Relaxed structures from a DFT study of Ag on Sc's site in ScAl7N8 (Cm)

They can include metastable forms and reference structures, such as a clean host or a free molecule. Learned potentials proposed many of the starting structures, and made any amorphous part.

A periodic cell (AgAl28N32Sc3, charge -2), relaxed in DD-RSH-CAM:
64
Lattice="-5.0116 6.3218 5.4805 5.0116 6.3218 -5.4805 -5.0257 6.3218 -5.484" pbc="T T T"
Al 0.005 11.05 -8.241
N -0.636 9.47 -7.398
Al -2.518 9.482 -7.324
Al -2.44 12.643 -7.3
N -0.533 12.643 -7.287
Al -0.087 6.321 -5.453
N 1.885 6.321 -5.466
N -3.039 9.485 -5.464
Sc 0.003 9.479 -5.481
N 2.054 9.487 -5.494
Sc -5.019 12.643 -5.49
N -2.951 12.643 -5.469
N -3.039 15.802 -5.464
Al -5.007 9.437 -5.444
Al -5.008 15.85 -5.444
Al 2.561 7.886 -4.552
N -0.567 7.849 -4.463
Al -2.464 7.878 -4.544
N -5.602 10.987 -4.517
Al -2.458 11.072 -4.529
N -0.578 11.138 -4.508
Al -2.458 14.215 -4.529
N -5.602 14.3 -4.517
N -5.67 8.089 -4.427
N -5.669 17.199 -4.428
Al -5.007 7.915 -2.76
Al -4.995 11.035 -2.753
Al -4.995 14.251 -2.753
N -3.084 4.729 -2.725
Al 0.031 4.754 -2.722
N 1.929 4.762 -2.704
N -3.084 7.913 -2.725
Al 0.031 7.889 -2.722
N 1.929 7.881 -2.704
N -3.096 11.032 -2.732
Al 0.013 11.109 -2.708
N -3.096 14.255 -2.732
N -0.714 12.643 -2.076
N -0.636 6.321 -1.93
N -5.648 9.495 -1.917
N -5.523 12.643 -1.883
Al -2.441 3.162 -1.829
N -0.529 3.162 -1.822
Al -2.523 6.321 -1.849
Al -7.53 9.483 -1.844
Al -2.441 9.481 -1.829
N -0.53 9.481 -1.822
Al -7.448 12.643 -1.833
Al -2.52 12.643 -1.819
Al -4.992 6.321 0.038
N -3.033 6.321 0.015
Sc -5.008 9.486 -0.001
N -2.957 9.478 -0.013
Ag -9.874 12.645 -0.047
N -7.647 12.643 -0.013
Al -2.456 4.716 0.938
Al -2.456 7.926 0.938
Al -7.475 11.086 0.936
Al -2.45 11.079 0.929
N -5.589 7.827 0.973
N -5.578 11.116 1.017
N -3.075 4.75 2.744
N -3.075 7.893 2.744
Al -4.999 7.856 2.772

A periodic cell (AgAl28N32Sc3, charge -3, net moment 1 μB), relaxed in DD-RSH-CAM:
64
Lattice="-5.0116 6.3218 5.4805 5.0116 6.3218 -5.4805 -5.0257 6.3218 -5.484" pbc="T T T"
Al -0.007 11.023 -8.27
N -0.639 9.47 -7.372
Al -2.519 9.483 -7.319
N -0.532 12.638 -7.324
Al -2.441 12.656 -7.315
N -2.639 6.337 -5.488
Al -5.009 9.467 -5.455
N -3.036 9.484 -5.464
Sc 0.011 9.47 -5.455
N 2.063 9.493 -5.51
N -2.902 12.625 -5.479
Al -4.993 15.726 -5.502
N -2.986 15.824 -5.474
Al -0.074 6.332 -5.432
Al 2.58 7.888 -4.578
Al -2.462 14.212 -4.557
Al -2.442 7.885 -4.531
N -5.649 8.087 -4.47
N -5.593 11.017 -4.546
Al -2.459 11.073 -4.537
N -0.575 11.143 -4.521
N -5.66 17.123 -4.464
N -0.546 7.848 -4.419
N -5.681 14.285 -4.44
Al -5.013 7.918 -2.791
N 1.973 7.887 -2.755
Al -5.007 11.055 -2.785
N -3.107 4.718 -2.745
Al 0.024 4.746 -2.735
N 1.931 4.759 -2.716
N -3.099 7.916 -2.733
N -3.115 11.046 -2.748
Al 0.001 11.127 -2.724
Al -5.016 14.246 -2.735
N -3.108 14.256 -2.75
Al 0.057 7.886 -2.609
N -0.721 12.659 -2.082
N -0.697 6.264 -1.974
N -5.645 9.501 -1.953
Al -2.548 6.309 -1.864
Al -7.525 9.481 -1.863
N -0.58 9.545 -1.868
N -5.528 12.641 -1.858
Al -2.448 3.166 -1.847
N -0.537 3.158 -1.838
Al -2.463 9.495 -1.845
Al -7.451 12.648 -1.827
Al -2.527 12.645 -1.837
Sc 0.031 6.435 -0.077
Al -5.012 6.319 0.014
N -3.064 6.322 0.001
Sc -5.042 9.49 -0.025
N -2.991 9.471 -0.027
Ag -9.882 12.59 -0.04
N -3.113 12.638 0
Al -2.439 4.734 0.918
Al -2.498 7.921 0.946
Al -7.469 11.094 0.931
Al -2.439 11.056 0.908
N -5.589 7.826 0.961
N -5.57 11.119 1.003
N -3.075 4.76 2.733
Al -5.01 7.864 2.763
N -3.099 7.895 2.76

A periodic cell (AgAl28N32Sc3, charge -1, net moment 1 μB), relaxed in DD-RSH-CAM:
64
Lattice="-5.0116 6.3218 5.4805 5.0116 6.3218 -5.4805 -5.0257 6.3218 -5.484" pbc="T T T"
Al 0.016 11.04 -8.229
N -0.629 9.468 -7.399
Al -2.51 9.478 -7.332
Al -2.44 12.638 -7.302
N -0.526 12.633 -7.288
Al -2.523 15.805 -7.327
N -2.698 6.339 -5.486
Al -0.057 6.322 -5.459
N 1.9 6.312 -5.473
Al -4.976 9.465 -5.489
N -3.034 9.48 -5.469
Sc 0.002 9.487 -5.482
N 2.063 9.472 -5.483
Sc -5.027 12.638 -5.481
N -2.96 12.642 -5.477
N -3.039 15.813 -5.468
Al -5.005 15.839 -5.442
Al 2.502 7.87 -4.556
N -0.551 7.844 -4.47
Al -2.438 7.888 -4.539
N -5.602 10.949 -4.516
Al -2.463 11.077 -4.531
N -0.582 11.146 -4.502
Al -2.467 14.215 -4.536
N -5.605 14.306 -4.511
N -5.657 8.049 -4.449
N -5.667 17.231 -4.429
Al -4.986 11.027 -2.754
N -3.077 4.726 -2.722
Al 0.035 4.758 -2.732
N 1.932 4.758 -2.708
Al -4.976 7.888 -2.721
N -3.074 7.907 -2.727
Al 0.034 7.89 -2.718
N 1.938 7.88 -2.714
N -3.089 11.032 -2.731
Al 0.015 11.111 -2.716
Al -4.99 14.246 -2.748
N -3.092 14.252 -2.734
N -5.648 9.467 -1.954
N -0.697 12.662 -2.048
N -0.623 6.321 -1.927
N -5.525 12.632 -1.875
Al -2.437 3.156 -1.83
N -0.524 3.16 -1.831
Al -2.507 6.314 -1.844
Al -2.433 9.482 -1.827
N -0.522 9.489 -1.819
Al -7.445 12.649 -1.831
Al -2.519 12.645 -1.831
Al -4.986 6.323 0.041
N -3.025 6.314 0.017
Sc -5.019 9.488 -0.014
N -2.963 9.478 -0.014
Ag -9.917 12.642 -0.026
Al -2.461 4.711 0.945
Al -2.461 7.926 0.938
Al -7.472 11.092 0.941
Al -2.464 11.068 0.933
N -5.594 7.83 0.963
N -5.58 11.127 1.003
Al -4.991 7.866 2.749
N -3.072 7.891 2.743
N -3.074 4.754 2.752

A periodic cell (AgAl28N32Sc3, charge -4), relaxed in DD-RSH-CAM:
64
Lattice="-5.0116 6.3218 5.4805 5.0116 6.3218 -5.4805 -5.0257 6.3218 -5.484" pbc="T T T"
Al -0.008 10.995 -8.293
N -0.531 12.629 -7.351
Al -2.512 9.482 -7.309
N -0.634 9.467 -7.341
Al -2.44 12.662 -7.328
N -2.653 6.357 -5.476
Al -5.006 9.478 -5.457
N -3.032 9.487 -5.457
N 2.07 9.493 -5.516
N -2.883 12.613 -5.489
Al -0.011 12.643 -5.489
N -2.854 15.868 -5.47
Al -0.041 6.347 -5.4
Sc 0.019 9.466 -5.422
Al 2.601 7.884 -4.592
N -5.597 11.018 -4.553
Al -2.469 14.223 -4.584
Al -2.422 7.892 -4.514
N -5.627 8.076 -4.498
Al -2.455 11.076 -4.54
N -0.574 11.159 -4.537
N -5.648 17.026 -4.487
N -0.529 7.849 -4.378
N -5.756 14.223 -4.356
Al -5.014 7.915 -2.81
N 2.011 7.889 -2.787
Al -5.021 11.068 -2.795
N -3.14 11.07 -2.763
N -3.118 14.262 -2.759
N -3.111 4.72 -2.748
Al 0.035 4.75 -2.726
N 1.946 4.752 -2.719
N -3.107 7.915 -2.732
Al -0.011 11.161 -2.742
Al -5.031 14.235 -2.706
Al 0.08 7.924 -2.473
N -0.727 12.684 -2.078
N -0.712 6.232 -1.961
N -5.631 9.499 -1.981
Al -2.451 3.172 -1.855
Al -2.55 6.308 -1.86
Al -7.515 9.479 -1.867
Al -2.497 9.515 -1.856
N -0.651 9.634 -1.934
N -0.539 3.162 -1.842
N -5.527 12.632 -1.816
Al -2.529 12.65 -1.849
Al -7.452 12.654 -1.811
Sc 0.041 6.494 -0.084
Al 0.044 9.265 -0.101
N -3.088 6.316 -0.005
Sc -5.102 9.505 -0.029
N -3.033 9.46 -0.035
Ag -9.901 12.521 -0.02
N -3.09 12.632 -0.007
Al -2.434 4.744 0.912
Al -2.424 11.021 0.892
Al -7.44 11.121 0.94
N -5.583 7.821 0.957
Al -2.538 7.911 0.959
N -5.542 11.146 1.019
N -3.075 4.77 2.731
Al -5.019 7.876 2.761
N -3.121 7.9 2.784

A periodic cell (AgAl28N32Sc3, charge +2), relaxed in DD-RSH-CAM:
64
Lattice="-5.0116 6.3218 5.4805 5.0116 6.3218 -5.4805 -5.0257 6.3218 -5.484" pbc="T T T"
Al 0.044 11.085 -8.125
N -0.641 9.504 -7.427
Al -2.527 9.494 -7.338
Al -2.469 12.644 -7.29
N -0.546 12.644 -7.25
Al -2.526 15.794 -7.338
Al -0.01 6.322 -5.472
N 1.975 6.322 -5.478
N 2.049 9.446 -5.472
Al -4.965 9.477 -5.497
N -3.046 9.48 -5.473
Sc -0.033 9.47 -5.488
N -2.986 12.644 -5.473
Al -4.964 15.812 -5.499
N -3.046 15.809 -5.473
N -0.643 7.796 -4.503
Al -2.515 7.934 -4.507
Al 2.484 7.892 -4.512
N -5.609 10.918 -4.508
Al -2.481 11.086 -4.537
N -0.594 11.136 -4.496
Al -2.481 14.202 -4.537
N -5.609 14.37 -4.508
N -5.619 7.963 -4.401
N -5.618 17.326 -4.402
Al 0.06 11.035 -2.767
N -3.084 4.728 -2.704
Al -0.005 4.775 -2.728
N 1.905 4.764 -2.72
N -3.084 7.916 -2.704
Al -0.005 7.869 -2.728
N 1.905 7.88 -2.72
Al -5.004 11.023 -2.745
N -3.091 11.057 -2.723
N -3.091 14.232 -2.724
Al -5.005 14.265 -2.745
Al -4.967 7.882 -2.644
N -0.586 12.643 -2.051
N -0.632 6.322 -1.908
N -5.653 9.463 -1.945
Al -7.493 12.644 -1.92
Al -2.548 12.644 -1.86
Al -2.445 3.144 -1.816
N -0.531 3.151 -1.826
Al -2.505 6.322 -1.823
Al -2.445 9.501 -1.816
N -0.531 9.493 -1.827
N -5.58 12.644 -1.841
N -8.036 12.644 -0.051
Ag -0.122 12.645 -0.088
N -3.02 6.322 0.031
Sc -0.023 6.322 0.02
Sc -5.044 9.496 -0.007
N -2.962 9.52 0.008
Al -4.982 6.322 0.065
Al -2.466 4.7 0.927
Al -2.467 7.944 0.927
N -5.606 7.83 0.985
Al -7.526 11.032 0.974
Al -2.528 11.075 0.968
N -5.655 11.17 0.978
N -3.069 4.735 2.732
Al -4.952 7.93 2.714
N -3.069 7.909 2.732

A periodic cell (AgAl28N32Sc3, charge +2, net moment 2 μB), relaxed in DD-RSH-CAM:
64
Lattice="-5.0116 6.3218 5.4805 5.0116 6.3218 -5.4805 -5.0257 6.3218 -5.484" pbc="T T T"
Al 0.045 11.061 -8.149
N -0.647 9.5 -7.424
Al -2.525 9.497 -7.337
Al -2.467 12.644 -7.302
N -0.541 12.644 -7.291
Al -2.525 15.791 -7.336
N -2.959 6.322 -5.478
Al 0.005 6.322 -5.461
N 2.006 6.322 -5.468
Al -4.962 9.524 -5.498
N -3.038 9.489 -5.474
Sc -0.043 9.478 -5.485
N 2.028 9.469 -5.481
N -2.978 12.644 -5.481
Al -4.962 15.764 -5.498
N -3.038 15.799 -5.474
N -0.624 7.798 -4.502
Al -2.495 7.945 -4.5
Al 2.491 7.922 -4.531
N -5.623 10.954 -4.502
Al -2.485 11.092 -4.534
N -0.602 11.149 -4.485
Al -2.485 14.196 -4.534
N -5.623 14.334 -4.502
N -5.622 8.098 -4.428
N -5.623 17.19 -4.428
Al 0.051 11.021 -2.756
N -3.084 4.73 -2.71
Al 0.005 4.777 -2.731
N 1.916 4.761 -2.732
Al -4.966 7.905 -2.669
N -3.084 7.915 -2.71
Al 0.005 7.868 -2.731
N 1.916 7.883 -2.732
Al -5.012 11.028 -2.744
N -3.104 11.051 -2.724
N -3.104 14.237 -2.724
Al -5.012 14.261 -2.744
N -0.657 12.644 -2.073
N -0.632 6.322 -1.922
N -5.658 9.467 -1.943
Al -7.472 12.644 -1.898
Al -2.586 12.644 -1.857
Al -2.452 3.151 -1.817
N -0.534 3.164 -1.826
Al -2.506 6.322 -1.826
Al -2.452 9.494 -1.817
N -0.533 9.48 -1.826
N -5.567 12.644 -1.822
N -3.038 6.322 0.024
Sc -0.018 6.322 0.009
Sc -5.055 9.489 -0.005
N -2.983 9.497 -0.001
Ag -0.061 12.644 -0.014
Al -4.99 6.322 0.051
Al -2.479 4.715 0.932
Al -2.479 7.929 0.932
Al -2.521 11.045 0.949
N -5.613 7.817 0.995
Al -7.506 11.022 0.98
N -5.635 11.168 0.979
Al -4.96 7.945 2.725
N -3.077 4.745 2.754
N -3.077 7.899 2.754
